DFT results

compound  system  method  net μ_spin per cell [Bohr magnetons]  maximum site-projected spin moment [Bohr magnetons]
minrecordite (C2CaO6Zn)  boron-for-carbon substitution, substituted fraction x = 1/8  r²SCAN+D3(BJ)  1  0.164